Simulation summary

## amorphous InZnO_x (In/Zn = 1/5), O atom (neighbours Zn at 2.11 Å (which has 5 O), In at 2.15 Å (5 O), In at 2.19 Å (6 O), In at 2.25 Å (6 O)), quenched sample #1, defects: none, rearranged to lower energy, broadening: 1 eV, energy calibration: measured ZnO peak
r2SCAN with a full core hole results
remark: not checked against measurements; a learned potential made the glass
O K-edge absorption intensity at the top of peak 1 of 3 (as a cross section): 1.05 Mb
absolute height of the 2nd of 3 peaks in the oxygen K-edge absorption spectrum: 0.82 Mb
O K-edge NEXAFS cross section at the 3rd of 3 maxima: 0.54 Mb